HBr adsorbed on amorphous HfO2 with 6.7 OH per nm², coverage 0.84 per nm², reacted: split into Br (unbound) and H (on O), 1 Br-H bond opened by RPBE-D3//r2SCAN+rVV10 (remark: not checked against measurements; one small patch, and a learned potential made the glass; other products may be lower) => reactive adsorption energy from the gas (negative if exothermic) -1.27 eV
gaseous GaMe2(nPr), name: dimethyl(propyl)gallium by ωB97M-V//ωB97X-D3(BJ) => C 2p contribution to the orbital from which the electron is removed in vertical ionisation 71 %, H 1s contribution to the orbital from which the electron is removed in vertical ionisation 12 %, Ga 4p contribution to the orbital from which the electron is removed in vertical ionisation 10 %, rms radius of the orbital vacated by ionization without geometry relaxation 2.0 Å